InGaZnO4 in a low-density amorphous state at 5.24 g/cm³, In atom (bonded to 6 O; 3.39 Å from the defect) at interstitial H (charge +1; as a hydroxyl; nearest metals Ga at 2.4 Å, Zn at 2.4 Å, In at 3.1 Å, Ga at 3.3 Å and Ga at 3.3 Å)
functional: HSE06 on r2SCAN geometries
remark: such values missed their lab check, which had only other elements; a learned potential made the glass
quadrupole coupling C_Q of ¹¹⁵In: 195 MHz

hydroxylated α-cristobalite SiO2(101) surface with a single-silanol density of 4.9 OH/nm², etch step (*NH)(*O)2SiF + HF(g) + H2O(g) → (*O)2SiF2···*NH2 + H2O(g) (HF adding across the Si-N back bond, with H2O as the proton's relay; NH in place of one of the site's O neighbours), A = 1.63 nm² per surface cell
functional: r2SCAN+rVV10
remark: this method missed its lab check on barriers
activation barrier (from the adsorbed state): 0.88 eV
transition-state energy (relative to the separated reactants): -0.41 eV
reverse barrier (from the adsorbed products): 0.73 eV